Simulation summary

Q: What does MGGAC give for a two-dimensional structure of hafnium zirconium titanium sulfide HfZr2TiS8 in No. 6 (2 layers thick)?
A: The ionization potential (IP) is 7.0 eV.

Q: What does HISS give for the (11-20) face of magnesium cadmium sulfide MgCdS2 in No. 160 (6.1 Å thick layer)?
A: The ionization potential (IP) is 7.0 eV.

Q: What does DFT (r2SCAN) give for the (110) face of bismuth aluminum telluride BiAlTe3 in No. 11 (11.1 Å thick layer)?
A: The ionization potential (IP) is 5.6 eV.

Q: What does TASK give for a two-dimensional structure of GST-124 in No. 55 (1L)?
A: The ionization potential (IP) is 4.1 eV.

Q: What does EV93 give for the (11-20) face of YScCSe in No. 160 (7.1 Å thick layer)?
A: The ionization potential (IP) is 3.5 eV.

Q: What does DFT-PBEsol give for the (010) face of barium scandium gold sulfide BaScAuS3 in No. 11 (3.9 Å thick layer)?
A: The ionization potential (IP) is 5.3 eV.

Task: estimate the TASK result for the (010) face of SrInClBr2 in No. 11 (14.1 Å thick layer).
Answer: ionization potential (IP) 6.0 eV

Q: What does hybrid DFT (HSE06) give for the (110) surface of In2AlP3 in Cmc21 (8.0 Å film)?
A: The ionization potential (IP) is 6.0 eV.

Q: What does hybrid DFT (HSE06) give for the (010) face of barium silver bismuth telluride BaAgBiTe3 in No. 11 (6.8 Å thick layer)?
A: The ionization potential (IP) is 4.8 eV.

Task: estimate the DFT (LDA) result for the (11-20) surface of HgZnSSe in R3m (8.1 Å film).
Answer: ionization potential (IP) 5.9 eV

Task: estimate the hybrid DFT (HSE06) result for the (110) face of zinc-blende ZnPo (15.5 Å thick layer).
Answer: ionization potential (IP) 5.1 eV

Q: What does HSE06+D3 give for a sheet of HgTeCl in P-1 (1 layer)?
A: The ionization potential (IP) is 5.9 eV.